Calculated properties

- a-InGaZnO₄ at a low density of 4.75 g/cm³, Ga atom (bonded to 4 O; 3.52 Å from the defect) at interstitial H (charge -1; as a hydroxyl; nearest metals Zn at 2.6 Å, In at 2.7 Å, Ga at 2.7 Å, Zn at 2.8 Å and Ga at 2.9 Å): r2SCAN (remark: not checked against measurements; a learned potential made the glass; metals trap two of the electrons, and in HSE06 such forms are almost never as stable as charge +1; includes a lasting rearrangement of the glass; without the cell's charged background, about 0.2 eV higher per unit of positive charge; with the core hole its sign may differ) initial-state Ga 1s binding energy relative to the average for gallium in the defect-free film 0.04 eV, initial-state ΔBE(Ga 1s) vs. the same atom without the defect -0.35 eV